We ran r2SCAN-D4//ωB97X-D3(BJ) on the gas-phase electron-impact dissociative ionization NH<sub>2</sub>I + e⁻ → I⁺ + NH<sub>2</sub> + 2e⁻ (remark: not checked against measurements) and found that its thermodynamic energy threshold E<sub>thr</sub> at 0 K is 12.09 eV. When dissociative ionization of gas-phase HfClBr by electron impact to give HfCl⁺ + Br + 2e⁻ is calculated with ωB97M-V//ωB97X-D3(BJ) (remark: not checked against measurements; spin-contaminated), the thermodynamic energy threshold E<sub>thr</sub> at 0 K is 11.47 eV. We ran PBE0-D3(BJ)//ωB97X-D3(BJ) on the gas-phase reaction e + AlCl₂(NiPr₂) → AlCl(NiPr₂) + Cl⁺ + 2e (remark: not checked against measurements) and found that its thermodynamic energy threshold E<sub>thr</sub> at 0 K is 17.94 eV. We ran CCSD(T)//ωB97X-D3(BJ) on the Re(OH)⁺ + OH + 2e⁻ channel in electron ionization of gas-phase Re(OH)<sub>2</sub> (remark: not checked against measurements; includes a large, rough spin-orbit shift; a ground state's spin is unsure) and found that its thermodynamic energy threshold E<sub>thr</sub> at 0 K is 12.28 eV. When the gas-phase ion-pair formation e⁻ + Ti(OMe)2 → Ti(OMe)⁺ + OCH3⁻ + e⁻ is calculated with B2GP-PLYP-D3(BJ)//ωB97X-D3(BJ) (remark: not checked against measurements), the thermodynamic energy threshold E<sub>thr</sub> at 0 K is 9.60 eV. When the gas-phase dissociative electron attachment e⁻ + MoO(OMe) → Mo(OMe)⁻ + O is calculated with r2SCAN-D4//ωB97X-D3(BJ) (remark: not checked against measurements), the thermodynamic energy threshold E<sub>thr</sub> at 0 K is 6.30 eV. When the gas-phase dissociative ionization e⁻ + ZnMe(dmp) → ZnMe + dmp⁺ (rearranged) + 2 e⁻ (dmp: 3-dimethylaminopropyl) is calculated with ωB97M-V//ωB97X-D3(BJ) (remark: not checked against measurements), the thermodynamic energy threshold E<sub>thr</sub> at 0 K is 8.28 eV. When the gas-phase dissociative ionization e⁻ + RhCp(CO)(py) → Rh(CO)(py) + Cp⁺ + 2 e⁻ (py: pyridine) is calculated with B2GP-PLYP-D3(BJ)//ωB97X-D3(BJ) (remark: not checked against measurements), the thermodynamic energy threshold E<sub>thr</sub> at 0 K is 11.42 eV. When the gas-phase dissociative ionization e⁻ + SiH2(OEt)2 → SiH2(OEt)⁺ + OEt + 2 e⁻ is calculated with B2GP-PLYP-D3(BJ)//ωB97X-D3(BJ) (remark: not checked against measurements; a structure keeps a stray imaginary mode), the thermodynamic energy threshold E<sub>thr</sub> at 0 K is 11.82 eV. When the electron-induced dipolar dissociation of gaseous InCl<sub>2</sub>Br into Cl⁻ and InClBr⁺ is calculated with ωB97M-V//ωB97X-D3(BJ) (remark: not checked against measurements), the thermodynamic energy threshold E<sub>thr</sub> at 0 K is 8.03 eV. We ran CCSD(T)//ωB97X-D3(BJ) on dissociative ionization of gas-phase InHFCl by electron impact to give InHCl⁺ + F + 2e⁻ (remark: not checked against measurements) and found that its thermodynamic energy threshold E<sub>thr</sub> at 0 K is 12.23 eV. We ran PBE0-D3(BJ)//ωB97X-D3(BJ) on the gas-phase dissociative ionization e⁻ + AlMe(SiMe3) → AlMe⁺ + SiMe3 + 2 e⁻ (remark: not checked against measurements) and found that its thermodynamic energy threshold E<sub>thr</sub> at 0 K is 9.18 eV.